Q: What does r2SCAN+U give for Bi2FeCrO6 in Pc?
A: The density is 8.43 g/cm³ and the energy relative to competing phases is 16 meV/atom.

Q: What does DFT-r2SCAN give for Al₂Zn₂Yb in #139?
A: The density is 6.47 g/cm³, the energy relative to competing phases is -50 meV/atom, the cohesive energy per atom is 2.82 eV per atom and the density of states at the Fermi level is 0.54 per eV per atom.

Task: estimate the DFT-r2SCAN result for FeLaSb₃ in #57.
Answer: density 7.28 g/cm³, energy relative to competing phases 74 meV/atom, cohesive energy per atom 3.80 eV per atom and density of states at the Fermi level 0.31 per eV per atom

Task: estimate the DFT-r2SCAN result for BaPt in P63/mmc.
Answer: density 9.05 g/cm³, energy relative to competing phases -62 meV/atom, cohesive energy per atom 4.75 eV per atom and density of states at the Fermi level 0.25 per eV per atom

Q: What does DFT-r2SCAN give for AlCdBa₂Si₂ in #187?
A: The density is 4.48 g/cm³, the energy relative to competing phases is 39 meV/atom, the cohesive energy per atom is 3.43 eV per atom and the density of states at the Fermi level is 0.47 per eV per atom.

Q: What does DFT-r2SCAN give for ordered Hg₀.₅Cd₀.₅Se in #154?
A: The density is 7.37 g/cm³, the energy relative to competing phases is 39 meV/atom and the cohesive energy per atom is 2.12 eV per atom.

Q: What does DFT-PBE give for HfCrScO₅ in #36?
A: The density is 5.74 g/cm³, the energy relative to competing phases is 71 meV/atom and the cohesive energy per atom is 6.74 eV per atom.

Q: What does DFT-r2SCAN give for CoZr₆As₂ in #189?
A: The density is 7.21 g/cm³, the energy relative to competing phases is 11 meV/atom, the cohesive energy per atom is 5.74 eV per atom and the density of states at the Fermi level is 0.78 per eV per atom.

Task: estimate the DFT-PBE result for RhNb₆Sb in #200.
Answer: density 9.06 g/cm³, cohesive energy per atom 6.50 eV per atom and density of states at the Fermi level 1.66 per eV per atom

Q: What does r2SCAN+rVV10 give for tetragonal AuCsI₃ perovskite in #139?
A: The density is 5.83 g/cm³, the energy relative to competing phases is -46 meV/atom and the cohesive energy per atom is 2.61 eV per atom.

Q: What does DFT-r2SCAN give for LiReO4 in P3121?
A: The density is 4.20 g/cm³, the energy relative to competing phases is 14 meV/atom and the cohesive energy per atom is 5.40 eV per atom.
In the lab, LiReO4 (phase not stated) shows a density of 4.61 g/cm³.

Task: estimate the r2SCAN+D4 result for GaSeI in #29.
Answer: density 4.68 g/cm³ and energy relative to competing phases -17 meV/atom
Measurements on GaSeI (phase not stated) find a density of 4.23 g/cm³.

Q: What does optB86b-vdW give for Pt₂BiTe₃ in #156?
A: The density is 10.65 g/cm³, the energy relative to competing phases is -2 meV/atom and the density of states at the Fermi level is 0.30 per eV per atom.

Q: What does DFT-r2SCAN give for AcFe2Ge2 in I4/mmm?
A: The density is 8.20 g/cm³, the cohesive energy per atom is 4.49 eV per atom and the density of states at the Fermi level is 0.534 per eV per atom.

Q: What does DFT-r2SCAN give for Ir₂CoFe in #51?
A: The density is 15.92 g/cm³, the energy relative to competing phases is 47 meV/atom, the cohesive energy per atom is 5.98 eV per atom and the density of states at the Fermi level is 0.60 per eV per atom.

Task: estimate the DFT-r2SCAN result for KAg2BS3 in P2/c.
Answer: density 4.01 g/cm³, energy relative to competing phases 38 meV/atom and cohesive energy per atom 3.69 eV per atom

Task: estimate the DFT-r2SCAN result for RbK₂O₃N in #108.
Answer: density 2.63 g/cm³, energy relative to competing phases 32 meV/atom and cohesive energy per atom 3.30 eV per atom

Task: estimate the DFT-r2SCAN result for PdCu₂Li₄O₅ in #47.
Answer: density 4.45 g/cm³, energy relative to competing phases 38 meV/atom and cohesive energy per atom 4.06 eV per atom

Q: What does DFT-PBE give for HgSe in P4/nmm?
A: The density is 8.09 g/cm³, the energy relative to competing phases is 212 meV/atom, the cohesive energy per atom is 1.40 eV per atom and the density of states at the Fermi level is 0.03 per eV per atom.
Experiment gives HgSe (F-43m) a cohesive energy of 344 kJ/mol (heats of formation). Experiment gives HgSe (tiemannite, F-43m) a density of 8.266 g/cm³.

Task: estimate the DFT-PBE result for Ge₂ON₂ in #36.
Answer: density 4.40 g/cm³, energy relative to competing phases -19 meV/atom and cohesive energy per atom 4.73 eV per atom

Q: What does r2SCAN+D4 give for BiAg₂TeI₃ in #6?
A: The density is 6.24 g/cm³ and the energy relative to competing phases is 12 meV/atom.

Task: estimate the DFT-r2SCAN result for Fe₂SrSe₄ in #97.
Answer: density 4.68 g/cm³ and cohesive energy per atom 4.00 eV per atom

Task: estimate the DFT-r2SCAN result for Bi₂YbCaLi₂ in #164.
Answer: density 6.95 g/cm³, energy relative to competing phases 27 meV/atom, cohesive energy per atom 2.87 eV per atom and density of states at the Fermi level 0.12 per eV per atom

Q: What does r2SCAN+D4 give for YTeI in #12?
A: The density is 4.93 g/cm³.

Task: estimate the DFT-r2SCAN result for TlOCN in #46.
Answer: density 5.77 g/cm³, energy relative to competing phases 89 meV/atom and cohesive energy per atom 4.85 eV per atom

Q: What does DFT-PBE give for CdAuI3 in I4122?
A: The density is 1.63 g/cm³, the energy relative to competing phases is 19 meV/atom and the cohesive energy per atom is 1.93 eV per atom.

Task: estimate the r2SCAN+rVV10 result for Cu2MgSiS4 in Pmn21.
Answer: density 3.46 g/cm³, energy relative to competing phases 9 meV/atom and cohesive energy per atom 4.25 eV per atom
In experiments on it, the density is 3.392 g/cm³ (orthorhombic, from X-ray cell).

Q: What does DFT-r2SCAN give for FeGeP2 in Pna21?
A: The density is 4.10 g/cm³ and the cohesive energy per atom is 3.89 eV per atom.

Q: What does DFT-r2SCAN give for Be₂NiGe in #139?
A: The density is 5.83 g/cm³, the cohesive energy per atom is 3.91 eV per atom and the density of states at the Fermi level is 0.23 per eV per atom.

Task: estimate the r2SCAN+U result for FeTiO3 in Immm.
Answer: density 4.87 g/cm³ and energy relative to competing phases 117 meV/atom
In the lab, FeTiO3 (ilmenite, R-3) shows a density of 4.79 g/cm³ (298 K, X-ray density).

Q: What does r2SCAN+rVV10 give for HfSe₂O₆ in #147?
A: The density is 5.34 g/cm³, the energy relative to competing phases is 29 meV/atom and the cohesive energy per atom is 5.06 eV per atom.

Task: estimate the r2SCAN+U result for CrMn₂O₆ in #14.
Answer: density 5.10 g/cm³ and energy relative to competing phases 15 meV/atom